First-principles data

Crystal  Space group  Case  Theory  Remark  Substitution energy E_sub [eV]
ordered In0.8Al0.2P0.2As0.8  I-4m2, no. 119  Sn on the In site (SnIn) (next to 2 As and 2 P), substituted fraction x = 1/12  PET-OMAD-S (machine-learned potential)  -  0.43
Cu2Ga2S3Te  C2  Hg substituting for Ga, 1 in 8  HSE06  doubtful: it includes the strain energy of another functional's geometry  2.04
211 MAX phase vanadium aluminum carbide  -  Hf on the vanadium site (Hf_V), substituted fraction x = 1/16  PET-OMat-S (machine-learned potential)  -  0.22
CrB-type nickel monoboride  -  Al on the Ni site (AlNi), substituted fraction x = 1/12  PBEsol  -  1.47
SrMg2Ag9  C2/m, no. 12  In on the Ag site (InAg) (site 1 of 3), substituted fraction x = 1/27  HSE06  doubtful: it includes the strain energy of another functional's geometry  -0.19
Mg6ZnAl  P-6m2  Ge substituting for Al, 1 in 6  PET-OMat-S (machine-learned potential)  -  -0.30
KBaSb  P63/mmc, no. 194  Ca on the Ba site (CaBa), substituted fraction x = 1/12  PBEsol  -  0.34
ScFeSi  P4/nmm, no. 129  Os on the Fe site (OsFe), substituted fraction x = 1/8  HSE06  -  -1.20
Y6Pt13Ga4  Im-3m, no. 229  Ag on the Pt site (AgPt) (6-fold site), substituted fraction x = 1/26  PBEsol  -  2.20
RbLiTe  P4/nmm, no. 129  Ba on the Rb site (BaRb), substituted fraction x = 1/16  AM05  doubtful: it includes the strain energy of another functional's geometry  0.54
SrAgCuSi2  I-4m2  Zn substituting for Ag, 1 in 5  HSE06  -  -0.36
ordered Mg0.75Cd0.25O  Pmn21, no. 31  Hg on the Cd site (HgCd), substituted fraction x = 1/4  BEEF-vdW  doubtful: it includes the strain energy of another functional's geometry  1.84
ordered Sn0.4Ge0.2Si0.4  P1, no. 1  P on the Sn site (PSn) (site 2 of 4), substituted fraction x = 1/12  PET-OMAD-S+D3(BJ) (machine-learned potential)  -  0.14
BeZn4S5  I-4m2, no. 119  Cu on the Zn site (CuZn) (site 2 of 2), substituted fraction x = 1/20  r2SCAN+D3(BJ)-ATM  doubtful: it includes the strain energy of another functional's geometry  1.96
NaCl-type barium oxide  -  Si on the O site (SiO), substituted fraction x = 1/27  HSE06  doubtful: it includes the strain energy of another functional's geometry  8.25
wollastonite-type calcium metagermanate  -  Pt on the Ge site (PtGe) (site 2 of 3), substituted fraction x = 1/6  r2SCAN  -  6.17
TaSi4C5  P3m1  Ga substituting for Ta, 1 in 4  SCAN  doubtful: it includes the strain energy of another functional's geometry  -0.32
Rh2Pd  P-3m1  Zn substituting for Pd, 1 in 9  r2SCAN+SOC  -  -1.20
FeCo4Ga3  R-3m, no. 166  Ni on the Co site (NiCo) (8-fold site), substituted fraction x = 1/16  PBEsol  -  -0.05
Sc2TiInO  P4/mmm, no. 123  Sn on the Ti site (SnTi), substituted fraction x = 1/6  HSE06  doubtful: the cell isn't fully relaxed  1.07
TaPtS2Se2  P3m1, no. 156  Fe on the Ta site (FeTa), substituted fraction x = 1/4  r2SCAN  doubtful: it includes the strain energy of another functional's geometry  2.14
ferrous pyrophosphate (Fe2P2O7)  C2/m, no. 12  Sb on the P site (SbP), substituted fraction x = 1/6  vdW-DF-cx  doubtful: it includes the strain energy of another functional's geometry  4.15
CdZn2S3  Imm2, no. 44  In on the Cd site (InCd), substituted fraction x = 1/5  PBEsol  -  1.22
MgCuIn4  I4/mcm, no. 140  Li on the Mg site (LiMg), substituted fraction x = 1/4  r2SCAN+rVV10  -  -0.45